{"formula": "PtNi2", "case": "(001)-oriented film, about 11 Å thick, with Cu for the outermost Ni", "xc": "DFT (r2SCAN)", "E_vac − EF [eV]": 5.10}